Q: What does GGA-PBEsol give for hawleyite (cadmium sulfide) (+2.4% uniaxial strain along [111], other dimensions held) (remark: doubtful)?
A: The mean high-frequency relative permittivity is 6.489 and the n_avg (long-wavelength limit, mean over directions) is 2.547.
Experimentally, unstrained CdS (hawleyite, F-43m) has a refractive index of 2.5 (at 589 nm). Experimentally, unstrained CdS (zincblende, F-43m) has an electronic permittivity of 5.27.